MgAgAs-type NiLuSb / GGA-PBEsol (remark: without LO-TO splitting) / highest zone-center phonon: 196 cm⁻¹